First-principles data

r2SCAN gives EuAl2Ge [Pnma] a d_NN(Al–Ge) of 2.49 Å, a minimum Al–Al interatomic distance of 2.61 Å and a d_NN(Eu–Ge) of 3.14 Å.

r2SCAN predicts that Ni2PtIn [P4/mmm, No. 123] has a magnetization M of 0.2 μB per atom.

r2SCAN gives HfNb2Si2 [P4/mbm, No. 127] a K_0 of 188 GPa.

r2SCAN gives Sr3Tl5 [Cmcm, No. 63] an optical dielectric constant (real part, 633 nm) of -12 and an Im(ε) at 633 nm of 14.

r²SCAN+rVV10 predicts that Ba2AgBi2 [C2/m] has a number of 6p electrons per bismuth atom in filled states of 4.5 and an occupied Bi 6p band center relative to the Fermi level of -2.04 eV.

r2SCAN gives MgCu3 [P63/mmc] an avg. Bader vol. (Mg) of 5.3 Å³ and an avg. Bader vol. (Cu) of 15.6 Å³.

HSE06 gives BaPu(AsO4)2 [C2/m, No. 12] a calculated bandgap of 3.3 eV.

r2SCAN predicts that SrBiO3 [R-3c] has a heat of formation of -1.9 eV/atom.

HSE06 gives RbCrP2S7 [C2] a calculated smallest valence-to-conduction band separation at the same k-point of 3.13 eV.

r2SCAN gives Rb3ScF6 [Fm-3m] a heat of formation of -3.5 eV/atom.

r2SCAN predicts that Y2RhCu [P21/m] has an absorption cross section per particle volume (C_abs/V) for a small sphere immersed in water, 400 to 700 nm of 17 μm²/μm³ and an absorption cross section per particle volume (C_abs/V) for a small sphere immersed in water, 700 to 1350 nm of 6.4 μm²/μm³.

r2SCAN gives ZrMn3Ni12 [P4/mmm] an average Bader charge of Zr of 1.56 e, an average Bader charge of Mn of 0.68 e and an average Bader charge of Ni of -0.30 e.

r2SCAN predicts that BaLaGe2 [Cmcm] has a magnetization M of 0.0 μB per atom.

r²SCAN+rVV10 predicts that SrSe3 [P-42_1m, No. 113] has a heat of formation of -1.2 eV/atom.

r2SCAN gives CuGe2P3 [Cc, No. 9] a 44 component of the elastic stiffness tensor in Voigt notation of 50.3 GPa, a 55 component of the elastic stiffness tensor in Voigt notation of 51.1 GPa, a 66 component of the elastic stiffness tensor in Voigt notation of 65.9 GPa, a 15 component of the elastic stiffness tensor in Voigt notation of 15.5 GPa, a 25 component of the elastic stiffness tensor in Voigt notation of -15.5 GPa and a 35 component of the elastic stiffness tensor in Voigt notation of 0.0 GPa.

r2SCAN gives WAs2 [Cmc21] an average Bader charge of W of 0.83 e and an average Bader charge of As of -0.41 e.

r2SCAN gives Tb2Ni2Al [Immm, No. 71] an avg. Bader vol. (Tb) of 17.9 Å³, an avg. Bader vol. (Ni) of 20.5 Å³ and an avg. Bader vol. (Al) of 16.1 Å³.

r²SCAN+rVV10 predicts that C5H4N2O5Sr [P21/c] has a number of 2p electrons per carbon atom in filled states of 2.4, a centroid of the occupied C 2p PDOS (E_VBM = 0) of -5.05 eV, a number of 2p electrons per oxygen atom in filled states of 4.8, a centroid of the occupied O 2p PDOS (E_VBM = 0) of -2.91 eV, a number of 2p electrons per nitrogen atom in filled states of 3.3 and a centroid of the occupied N 2p PDOS (E_VBM = 0) of -4.60 eV.

r²SCAN shifted to the HSE06 gap predicts that RbNaCu2F8 [I-4] has an energy at which direct absorption first reaches 1 per micrometre of 3.73 eV, a calculated absorption threshold measured from the band-gap energy of 0.15 eV, an energy at which direct absorption first reaches 10 per micrometre of 3.78 eV, a coefficient of direct absorption for 589 nm light of 0.00 per μm and a photovoltaic efficiency limit of a 0.5 μm film from direct optical transitions of 0.4 %.

HSE06 gives V2F7 [C2/c, No. 15] a calculated smallest valence-to-conduction band separation at the same k-point of 3.04 eV.

r2SCAN predicts that La2GdMg3Pt2Au [Amm2, No. 38] has a N(E_F) of 0.69 per eV per atom.

r2SCAN predicts that CeEuB8 [Cmmm, No. 65] has a V/N of 11 A^3/atom.

r²SCAN+rVV10 predicts that VSe4 [C2/c, No. 15] has a K_0 of 22 GPa.

r²SCAN+rVV10 gives Cs2RbAu3Bi2 [R-3m, No. 166] a d_NN(Au–Bi) of 2.75 Å, a minimum Cs–Cs interatomic distance of 3.62 Å and a d_NN(Rb–Au) of 4.22 Å.